Simulation summary

Sb solute in Cu under −1.5 GPa at T = 320 °C by DFT-PBEsol (remark: positive pressure is hydrostatic tension) → impurity–vacancy binding energy 0.483 eV, activation barrier for impurity exchange with a neighbouring vacancy 0.459 eV
Tl in Cu at 540 °C by VASP (PBE) → impurity–vacancy binding energy 0.387 eV, relaxation volume of the impurity atom 13.7 Å3, activation energy for solute diffusion 1.46 eV, decimal logarithm of the solute diffusion coefficient in square centimetres per second -11.08
Pb in Cu at 175 °C and −1.5 GPa by DFT-PBEsol (remark: positive pressure is hydrostatic tension) → impurity–vacancy binding energy 0.567 eV, activation barrier for impurity exchange with a neighbouring vacancy 0.205 eV, relaxation volume of the impurity atom 13.5 Å3
Ta in Cu at 600 °C and −1.5 GPa by DFT-PBEsol (remark: positive pressure is hydrostatic tension) → impurity–vacancy binding energy 0.0584 eV, relaxation volume of the impurity atom 7.84 Å3, pre-exponential frequency factor 3.53 THz
Zr in Cu at 265 °C by VASP (PBE) → impurity–vacancy binding energy 0.336 eV, pre-exponential frequency factor 4.63 THz, activation energy for solute diffusion 1.45 eV, decimal logarithm of the solute diffusion coefficient in square centimetres per second -15.75
Sb solute in Ag under −1.5 GPa at T = 430 °C by VASP (PBE) (remark: positive pressure is hydrostatic tension) → impurity–vacancy binding energy 0.289 eV, activation barrier for impurity exchange with a neighbouring vacancy 0.476 eV, pre-exponential frequency factor 1.93 THz, decimal logarithm of the solute diffusion coefficient in square centimetres per second -11.76
Bi solute in Ag under −0.8 GPa at T = 380 °C by VASP (PBE) (remark: positive pressure is hydrostatic tension) → impurity–vacancy binding energy 0.305 eV, pre-exponential frequency factor 1.73 THz, decimal logarithm of the solute diffusion coefficient in square centimetres per second -11.71